First-principles data

1. amorphous In-Ga-Zn oxide (In:Ga:Zn = 1:2:1), Ga atom (neighbours O at 1.85, 1.85 and 1.86 Å; nearest metal Zn at 3.06 Å; 1.83 Å from the defect) with the most spin in its sphere at an O vacancy (charge +1; the missing O was bonded to 1 In, 2 Ga and 1 Zn; nearest metals Ga at 1.8 Å, In at 2.4 Å, Ga at 2.4 Å, Zn at 2.4 Å and Ga at 3.5 Å): LAK on r²SCAN geometries (remark: a learned potential made the glass; this form is never the stable one in HSE06) net s spin on the atom (in its PAW sphere) 0.110 electrons, net p spin on the atom (in its PAW sphere) 0.108 electrons, net d spin on the atom (in its PAW sphere) 0.004 electrons